Computed values

tetragonal (P42/nmc) ZrO2 with La on 6.25% of the cation sites and compensating vacancies on 1.56% of the O sites, clamped to the polar phase's (001) plane at -1% biaxial strain, in its own lowest orientation, one quasi-random Zr30La2O63 cell
functional: LDA
remark: the same calculation in r2SCAN+rVV10 missed its lab check
mean static relative permittivity at constant strain: 39.5
clamped static out-of-plane κ for a fourfold axis lying in the film plane: 49.2
smallest principal static relative permittivity, strain-clamped: 22.3
intermediate principal low-frequency dielectric constant at constant strain, ionic plus electronic: 45.1
maximum principal value of the clamped static dielectric tensor (constant strain): 51.2

(Sc, Nb) co-doped monoclinic ZrO$_{2}$ (P21/c) with 3.12% Sc and 3.12% Nb on the cation sites, stress-free, one quasi-random Zr30ScNbO64 cell
functional: r²SCAN+rVV10
mean static relative permittivity at constant strain: 20.1
smallest principal static relative permittivity, strain-clamped: 16.3
intermediate principal low-frequency dielectric constant at constant strain, ionic plus electronic: 21.2
maximum principal value of the clamped static dielectric tensor (constant strain): 22.9

polar orthorhombic (Pca21) Hf0.5Zr0.5O2 with Ca on 3.12% of the cation sites and compensating vacancies on 1.56% of the O sites, (111) film at +1% biaxial strain, one quasi-random Zr16Hf15CaO63 cell
functional: LDA
remark: not checked against measurements
mean static relative permittivity at constant strain: 23.9
through-thickness static dielectric constant at fixed strain: 23.8
average ion-clamped dielectric constant ε$_{∞}$: 5.26
ε$_{a}$ at fixed strain (static, long axis): 20.7
static dielectric constant along b at fixed strain: 25.7
static k value along the polar c axis at fixed strain: 25.4

polar orthorhombic (Pca21) Hf$_{0.5}$Zr$_{0.5}$O$_{2}$ with Ca on 6.25% of the cation sites and compensating vacancies on 3.12% of the O sites, (001) film at -2% biaxial strain, one quasi-random Hf15Zr15Ca2O62 cell
functional: LDA
remark: not checked against measurements
mean static relative permittivity at constant strain: 23.6
through-thickness static dielectric constant at fixed strain: 28.6
average ion-clamped dielectric constant ε$_{∞}$: 5.20
ε$_{a}$ at fixed strain (static, long axis): 19.7
static dielectric constant along b at fixed strain: 22.3
static k value along the polar c axis at fixed strain: 28.6

tetragonal (P42/nmc) Hf0.5Zr0.5O2 with In on 12.5% of the cation sites and compensating vacancies on 3.12% of the O sites, stress-free, one quasi-random Hf14Zr14In4O62 cell
functional: r²SCAN+rVV10
remark: this method missed its lab check; the cell is held, and may deform if free; linear only in small fields; functionals disagree widely
mean static relative permittivity at constant strain: 54.6
smallest principal static relative permittivity, strain-clamped: 20.0
intermediate principal low-frequency dielectric constant at constant strain, ionic plus electronic: 65.3
maximum principal value of the clamped static dielectric tensor (constant strain): 78.4

(111)-oriented SrTiO$_{3}$/SrHfO$_{3}$ perovskite superlattice, 1 and 3 cation planes in turn, stress-free, space group P21/c, pseudocubic axes a ≤ b ≤ c, single domain at 0 K and fixed strain
functional: LDA
remark: not checked against measurements; omits the quantum motion that keeps real SrTiO3 non-polar
⟨ε$_{s}$⟩: 39.8
out-of-plane static dielectric constant: 36.7
ε$_{a}$(0): 41.1
static dielectric constant along b: 39.2
static relative permittivity along the c axis: 39.2

P21/c-phase Hf$_{0.5}$Zr$_{0.5}$O$_{2}$ with an uncompensated oxygen-vacancy concentration of 3.12% of oxygen sites, stress-free, one quasi-random Hf16Zr16O62 cell
functional: PBEsol
remark: not checked against measurements
mean static relative permittivity at constant strain: 19.8
average ion-clamped dielectric constant ε$_{∞}$: 5.66
smallest principal static relative permittivity, strain-clamped: 16.2
intermediate principal low-frequency dielectric constant at constant strain, ionic plus electronic: 20.3
maximum principal value of the clamped static dielectric tensor (constant strain): 22.9

perovskite CaTiO3 with 1 Y for Ti and 1 Nb for Ti in 8 formula units, lowest arrangement found, stress-free, space group P1, pseudocubic axes a ≤ b ≤ c, single domain at 0 K and fixed strain
functional: PBEsol
remark: the same calculation in r2SCAN+rVV10 missed its lab check; the cell is polar, so this may be a frozen ferroelectric's response; r2SCAN+rVV10 overestimates undoped CaTiO3's permittivity
⟨ε$_{s}$⟩: 134
ε$_{a}$(0): 196
static dielectric constant along b: 118
static relative permittivity along the c axis: 88.6

tetragonal (P42/nmc) ZrO2 with Er on 12.5% of the cation sites and compensating vacancies on 3.12% of the O sites, stress-free, one quasi-random Zr28Er4O62 cell
functional: r²SCAN+rVV10
remark: this method missed its lab check
mean static relative permittivity at constant strain: 34.5
smallest principal static relative permittivity, strain-clamped: 26.8
intermediate principal low-frequency dielectric constant at constant strain, ionic plus electronic: 36.0
maximum principal value of the clamped static dielectric tensor (constant strain): 40.7

monoclinic (P21/c) HfO$_{2}$:Zr, 75% cation substitution, dopants in successive adjacent cation planes perpendicular to the polar phase's c direction, stress-free, Zr24Hf8O64 cell
functional: r2SCAN
mean static relative permittivity at constant strain: 19.4
smallest principal static relative permittivity, strain-clamped: 16.0
intermediate principal low-frequency dielectric constant at constant strain, ionic plus electronic: 20.2
maximum principal value of the clamped static dielectric tensor (constant strain): 22.1

cerium-doped HfO$_{2}$, monoclinic P21/c polymorph, 12.5% cation-site doping, stress-free, one quasi-random Hf28Ce4O64 cell
functional: r²SCAN+rVV10
mean static relative permittivity at constant strain: 19.1
smallest principal static relative permittivity, strain-clamped: 16.2
intermediate principal low-frequency dielectric constant at constant strain, ionic plus electronic: 19.7
maximum principal value of the clamped static dielectric tensor (constant strain): 21.5

anatase-phase TiO$_{2}$ with 4 Ga substituted for Ti and 2 O atoms removed in a cell of 8 formula units, lowest arrangement found, stress-free, space group P1, the ideal anatase cell's axes a ≤ b, single domain at 0 K and fixed strain
functional: PBEsol
remark: the same calculation in r2SCAN+rVV10 missed its lab check; the anatase cell is probably only metastable; the anatase cell is partly reconstructed
⟨ε$_{s}$⟩: 19.0
ε$_{a}$(0): 13.6
static dielectric constant along b: 23.4
static relative permittivity along the c axis: 20.1

polar orthorhombic (Pca21) HfO$_{2}$ with Al on 12.5% of the cation sites and compensating vacancies on 3.12% of the O sites, stress-free, one quasi-random Hf28Al4O62 cell
functional: r²SCAN+rVV10
remark: a more distorted form of the stress-free polar phase is lower
mean static relative permittivity at constant strain: 23.3
ε$_{a}$ at fixed strain (static, long axis): 18.6
static dielectric constant along b at fixed strain: 23.9
static k value along the polar c axis at fixed strain: 27.4

tetragonal (P42/nmc) ZrO2 with Ti on 6.25% of the cation sites, clamped to the polar phase's (001) plane at -1% biaxial strain, in its own lowest orientation, one quasi-random Zr30Ti2O64 cell
functional: LDA
remark: the same calculation in r2SCAN+rVV10 missed its lab check
mean static relative permittivity at constant strain: 41.8
clamped static out-of-plane κ for a fourfold axis lying in the film plane: 52.8
smallest principal static relative permittivity, strain-clamped: 20.9
intermediate principal low-frequency dielectric constant at constant strain, ionic plus electronic: 49.2
maximum principal value of the clamped static dielectric tensor (constant strain): 55.1

polar orthorhombic (Pca21) Hf$_{0.5}$Zr$_{0.5}$O$_{2}$ with Y on 6.25% of the cation sites and Ta on 6.25% of the cation sites, (001) film at 0% biaxial strain, one quasi-random Hf14Zr14Y2Ta2O64 cell
functional: LDA
remark: not checked against measurements
mean static relative permittivity at constant strain: 23.3
through-thickness static dielectric constant at fixed strain: 23.5
average ion-clamped dielectric constant ε$_{∞}$: 5.34
ε$_{a}$ at fixed strain (static, long axis): 20.6
static dielectric constant along b at fixed strain: 25.7
static k value along the polar c axis at fixed strain: 23.5

O-deficient, Sr-doped monoclinic Hf$_{0.5}$Zr$_{0.5}$O$_{2}$ (P21/c), 9.38% of cation sites holding Sr and 4.69% of O sites empty for charge neutrality, stress-free, one quasi-random Zr15Hf14Sr3O61 cell
functional: PBEsol
mean static relative permittivity at constant strain: 20.0
smallest principal static relative permittivity, strain-clamped: 17.2
intermediate principal low-frequency dielectric constant at constant strain, ionic plus electronic: 20.4
maximum principal value of the clamped static dielectric tensor (constant strain): 22.3

Sc-doped tetragonal (P42/nmc) Hf$_{0.5}$Zr$_{0.5}$O$_{2}$ with Sc on 6.25% of cation sites and compensating vacancies on 1.56% of O sites, clamped to the polar phase's (001) plane at -2% biaxial strain, in its own lowest orientation, one quasi-random Hf15Zr15Sc2O63 cell
functional: r2SCAN
remark: the same calculation in r2SCAN+rVV10 missed its lab check
mean static relative permittivity at constant strain: 45.4
clamped static out-of-plane κ for a fourfold axis lying in the film plane: 63.5
smallest principal static relative permittivity, strain-clamped: 18.8
intermediate principal low-frequency dielectric constant at constant strain, ionic plus electronic: 52.7
maximum principal value of the clamped static dielectric tensor (constant strain): 64.7

SrTiO$_{3}$ perovskite with 2 La on Sr sites and 1 strontium vacancy per 4 f.u., lowest arrangement found, stress-free, space group Amm2, pseudocubic axes a ≤ b ≤ c, single domain at 0 K and fixed strain
functional: r²SCAN+rVV10 with PBEsol's Born charges and ε∞
remark: this method missed its lab check; a very soft mode makes the permittivity uncertain along one axis; the cell is polar, so this may be a frozen ferroelectric's response; omits the quantum motion that keeps real SrTiO3 non-polar
⟨ε$_{s}$⟩: 210
ε$_{a}$(0): 371
static dielectric constant along b: 120
static relative permittivity along the c axis: 139

Be-doped tetragonal (P42/nmc) Hf$_{0.5}$Zr$_{0.5}$O$_{2}$ with Be on 3.12% of cation sites and compensating vacancies on 1.56% of O sites, clamped to the polar phase's (001) plane at 0% biaxial strain, in its own lowest orientation, one quasi-random Zr16Hf15BeO63 cell
functional: LDA
remark: the same calculation in r2SCAN+rVV10 missed its lab check; the tetragonal cell is distorted, and is tetragonal only on average
mean static relative permittivity at constant strain: 33.8
clamped static out-of-plane κ for a fourfold axis lying in the film plane: 38.4
smallest principal static relative permittivity, strain-clamped: 20.0
intermediate principal low-frequency dielectric constant at constant strain, ionic plus electronic: 37.1
maximum principal value of the clamped static dielectric tensor (constant strain): 44.3

monoclinic (P21/c) HfO$_{2}$ with Al on 12.5% and Ge on 6.25% of cation sites and compensating vacancies on 3.12% of O sites, stress-free, one quasi-random Hf26Al4Ge2O62 cell
functional: r²SCAN+rVV10
mean static relative permittivity at constant strain: 18.0
smallest principal static relative permittivity, strain-clamped: 15.6
intermediate principal low-frequency dielectric constant at constant strain, ionic plus electronic: 18.5
maximum principal value of the clamped static dielectric tensor (constant strain): 19.7

Er-doped tetragonal (P42/nmc) Hf$_{0.5}$Zr$_{0.5}$O$_{2}$ with Er on 6.25% of cation sites and compensating vacancies on 1.56% of O sites, clamped to the polar phase's (001) plane at -2% biaxial strain, in its own lowest orientation, one quasi-random Hf15Zr15Er2O63 cell
functional: r2SCAN
remark: the same calculation in r2SCAN+rVV10 missed its lab check
mean static relative permittivity at constant strain: 40.3
clamped static out-of-plane κ for a fourfold axis lying in the film plane: 51.7
smallest principal static relative permittivity, strain-clamped: 20.4
intermediate principal low-frequency dielectric constant at constant strain, ionic plus electronic: 46.8
maximum principal value of the clamped static dielectric tensor (constant strain): 53.8

monoclinic (P21/c) Hf0.5Zr0.5O2 with Ce on 9.38% of the cation sites, stress-free, one quasi-random Zr15Hf14Ce3O64 cell
functional: r²SCAN+rVV10
mean static relative permittivity at constant strain: 19.9
smallest principal static relative permittivity, strain-clamped: 16.7
intermediate principal low-frequency dielectric constant at constant strain, ionic plus electronic: 20.6
maximum principal value of the clamped static dielectric tensor (constant strain): 22.4

TiO$_{2}$ (anatase), (100) film at -2% biaxial strain, space group Imma, the ideal anatase cell's axes, single domain at 0 K and fixed strain
functional: LDA
remark: the same calculation in r2SCAN+rVV10 missed its lab check
⟨ε$_{s}$⟩: 45.3
static k value in the film thickness direction: 72.1
ε$_{a}$(0): 72.1
static dielectric constant along b: 39.2
static relative permittivity along the c axis: 24.6

O-deficient, La-doped monoclinic Hf$_{0.75}$Zr$_{0.25}$O$_{2}$ (P21/c), 12.5% of cation sites holding La and 3.12% of O sites empty for charge neutrality, stress-free, one quasi-random Hf21Zr7La4O62 cell
functional: r2SCAN
mean static relative permittivity at constant strain: 19.6
smallest principal static relative permittivity, strain-clamped: 16.9
intermediate principal low-frequency dielectric constant at constant strain, ionic plus electronic: 20.0
maximum principal value of the clamped static dielectric tensor (constant strain): 21.7